Calculations on HCl adsorbed on the Si-terminated CoSi2(111) surface pre-covered by 9.0 Cl nm⁻² (surface cell area 1.12 nm²) with r²SCAN+rVV10//rev-vdW-DF2 (remark: the same calculation in rev-vdW-DF2 missed its lab check on clean surfaces; the surface itself rearranges; may include a further rebuilding of the surface) yield a ΔE_ads (negative for stable adsorption) of -0.20 eV and a weakening of adsorption relative to the clean surface (positive if weaker) of 0.02 eV.
Calculations on an Al atom (bonded to 3 C, and to O of the surface) of intact adsorbed AlMe3 on AlN(10-10), with one OH on each top Al and one H on each top N (coverage 1.08 per nm²) with r²SCAN ΔSCF on r²SCAN+rVV10 geometries (remark: its lab check passed, but had no case like this; the surface is metastable, as it has a lower form; its calibration, in a metal, may not carry over) yield an Al 2p3/2 core ionization energy (relative to the vacuum level of the surface with no adsorbate, calibrated using one experimental peak) of 76.91 eV.
Calculations on the reaction CHCCC* → CCCC* + H* on Al/Ru-terminated RuAl(110) with optB88-vdW//rev-vdW-DF2 (remark: the same calculation in rev-vdW-DF2 missed its lab check) yield a forward activation barrier from the adsorbed reactant of 0.68 eV.
Calculations on a Ga_Ge-S_Ge pair in alpha-Ge (at the measured lattice, charge 0, spin 1/2, about C3v symmetry, nucleus: S with 3 Ge at 2.48 to 2.49 Å and 1 Ga at 2.52 Å, part of the defect, 2.48 Å from the atom with the most spin) with DD-PBE0 on HSE06 geometries (remark: the cell is far too small for this state; sensitive to the k-mesh; the isotropic part lacks core polarization) yield an isotropic component of the sulfur-33 hyperfine interaction of 188 MHz and a uniaxial hyperfine constant (A∥ − a)/2 of sulfur-33 of 3.10 MHz.